Computed values

Q: What does r2SCAN give for Ba2InGa3 (Fmmm)?
A: The optical absorption per unit volume of a small spherical particle in water between 400 and 700 nm is 15 μm²/μm³ and the optical absorption per unit volume of a small spherical particle in water between 700 and 1350 nm is 5.9 μm²/μm³.

Task: estimate the r2SCAN result for gold tin germanide (Au6Sn2Ge) (C2/m, monoclinic).
Answer: optical absorption per unit volume of a small spherical particle in water between 400 and 700 nm 14 μm²/μm³ and optical absorption per unit volume of a small spherical particle in water between 700 and 1350 nm 2.9 μm²/μm³